At the DFT (r2SCAN) level, YPdGe2 in R-3m shows an electronic density of states near the Fermi level (within about 0.2 eV) of 0.326 states/eV per atom, an avg. Fermi velocity v_F of 6.241 10⁵ m/s, an intraband plasma frequency ω_p (isotropic average) of 4.351 eV, a Drude plasma frequency for light polarized in the basal plane of 4.256 eV, a c-axis unscreened plasma energy of 4.534 eV and a bulk resistivity × MFP, directional mean of 19.81 10⁻¹⁶ Ω m².
According to DFT-PBEsol, YRu2Ge2 in I4/mmm (on the lattice of CaRu2Ge2) (remark: without LO-TO splitting) has an ω_max(Γ) of 286 cm^-1.
According to DFT-PBEsol, ZnSnCl6 in R-3 (lattice fixed to that of CdSnCl6) has a lowest zone-center optical phonon frequency (negative if imaginary) of 48.13 cm^-1.
According to DFT-PBEsol, Sc4La3BiO12 in P1 ((001) in-plane biaxial strain of +2%) has a lowest zone-center optical phonon frequency (negative if imaginary) of 52.79 cm^-1, an average electronic part of the relative permittivity of 5.293 and a long-wavelength refractive index n_∞ averaged over polarisation directions of 2.301.
According to DFT-PBEsol, Sc4PAsBiSb in P2/m has an E_f of -1.16 eV atom⁻¹.
At the DFT-PBEsol level, MgTlO6I in P312 (at 4 GPa) (remark: without LO-TO splitting) shows an ω_max(Γ) of 703 cm^-1.
According to PBEsol+D3(BJ), BiNO2F6 in Cmmm (at 6 GPa) has a lowest zone-center optical phonon frequency (negative if imaginary) of -75.24 cm^-1.
According to r2SCAN+D3(BJ), RuNO2F6 in Cmmm (at 6 GPa) has a highest spin magnetic moment among all atomic sites of 1.799 Bohr magnetons.